We ran LAK on r²SCAN geometries on an O atom (bonded to 1 In and 2 Ga at 1.84 to 2.18 Å) in amorphous InGaZnO4 of low density (4.75 g/cm³) (defect-free, quenched sample 3) (remark: such values missed their lab check; a learned potential made the glass) and found that its ¹⁷O NMR quadrupolar coupling parameter C_Q is 5.28 MHz.
When the gas-phase dissociation GaCl3(NCMe)⁻ (in loosely held pieces) → GaCl2(NCMe)⁻ (as loosely held pieces) + Cl (NCMe: acetonitrile) is calculated with ωB97M-V//ωB97X-D3(BJ) (remark: not checked against measurements), the 0 K dissociation energy is 2.89 eV.
When the reaction of adsorbed cyclo[C(CHCH₃)CHCH(O)CHCHCH] with adsorbed O to adsorbed cyclo[C(CHCH₂)CHCH(O)CHCHCH] and OH on Mo(111) is calculated with harmonic transition-state theory on r²SCAN+rVV10//rev-vdW-DF2 (remark: the same calculation in rev-vdW-DF2 missed its lab check on barriers), the log10 of the forward rate constant in s⁻¹ at 200 °C, per site at unit coverages is 4.5, the log10 of the forward rate constant in s⁻¹ at 300 °C, per site at unit coverages is 5.9, the log10 of the forward rate constant in s⁻¹ at 400 °C, per site at unit coverages is 7.0 and the log10(k_rev/s⁻¹) at 300 °C, per site at unit coverages is 6.5.
When randomly placed interstitial O atoms in scandium trialuminide (Pm3̄m) (N_defects/N_sites = 12.0/100) is calculated with r²SCAN on PBEsol geometries, the approximate relative contribution of scandium to the PDOS at E_F is 65 %, the approximate relative contribution of aluminum to the PDOS at E_F is 29 % and the approximate relative contribution of oxygen to the PDOS at E_F is 6 %.
When gaseous TaS (name: tantalum monosulfide) is calculated with B2GP-PLYP-D3(BJ)//ωB97X-D3(BJ) (remark: not checked against measurements; includes a large, rough spin-orbit shift; a ground state's spin is unsure), the adiabatic electron affinity (AEA) is 0.97 eV.
When BCl₃/α-quartz SiO₂(0001), geminal silanol density 9.7 nm⁻² (not dissociated, surface concentration 0.70E14 cm-2) is calculated with ωB97M-V//r²SCAN+rVV10 (remark: the same calculation in r2SCAN+rVV10 missed its lab check), the E_slab+ads − E_slab − E_ads,free is -0.74 eV.
When a Rh_Si center in zinc-blende SiGe (alloy with ordered site occupancies, energetically preferred defect structure taken separately for each charge) is calculated with DD-r²SCAN (remark: the same atoms are lower as another defect; not checked against measurements), the P_min (q = 0), lowest principal value of the elastic dipole tensor P_ij (P > 0 for expansion) is -3.8 eV, the intermediate eigenvalue of the elastic dipole tensor in charge state 0 (positive for lattice expansion) is -2.9 eV and the highest principal component of the elastic dipole tensor, P_max (charge state 0, positive for expansion of the host) is 5.0 eV.
We ran r2SCAN on an extra O atom in amorphous TiSi (in one cell, at the highest saddle of the easiest endless path, with nearby atoms Si 1.71, Ti 1.95, Ti 2.25, Ti 2.26, Ti 2.47 Å away) (remark: a learned potential made the glass) and found that its net Bader charge of the oxygen atom is -1.55 e, its approximate volume change per added O atom is 9.4 Å^3 and its maximum host-atom displacement d_max (found for silicon) is 0.52 Å.
When an O atom (bonded to 1 In, 2 Ga and 1 Zn at 2.00 to 2.25 Å) in non-crystalline In–Ga–Zn oxide with [In]:[Ga]:[Zn] = 1:4:1 (quenched structure 2, no defects) is calculated with r2SCAN (remark: such values missed their lab check; a learned potential made the glass), the ¹⁷O NMR quadrupolar coupling parameter C_Q is -4.19 MHz and the electric field gradient asymmetry parameter is 0.87.
We ran RPBE on Fe/Ag(111) (single adatom) (remark: the same calculation in r2SCAN+rVV10 missed its lab check on barriers) and found that its E_d (hopping, easiest direction) is 0.072 eV.
We ran r²SCAN+rVV10 on Li adatom on free-standing O-doped 1H-MoTe₂ monolayer (one upper-face Te replaced by O) (at the energy maximum along the penetration reaction coordinate) and found that its height above the mid-plane of the sheet is -0.90 Å, its net Bader charge of Li is 0.80 e, its Hirshfeld atomic spin moment, Li is 0.02 μB, its total magnetic moment is 1 μB, its minimum Li–Te distance is 2.38 Å and its minimum Li–Mo distance is 2.41 Å.
When BHBr(a) → BH(a) + Br(a) on the W(110) facet is calculated with r²SCAN+rVV10//rev-vdW-DF2 (remark: not checked against measurements), the reaction energy with each species adsorbed separately is -1.02 eV.